Simulation summary

With r²SCAN, we obtain for a (011̄2) slab of BaMgNa₂O₈P₂ (P3̄) (top layer O, then NaO) a filled surface-state level above E_v of 0.78 eV, an unoccupied surface-state depth (E_c − E_ss) of 0.80 eV and a directionally averaged tensile surface stress of 0.9 N/m.

With r²SCAN, we obtain for a (2 1 0) slab of MgB₄O₇ (magnesium tetraborate) (Cmcm) (top layer BO (out of B₃O₆), then BO, B₂O₅ (out of B₃O₆) and Mg) a filled surface-state level above E_v of 0.30 eV, an unoccupied surface-state depth (E_c − E_ss) of 1.83 eV and a directionally averaged tensile surface stress of 0.0 N/m.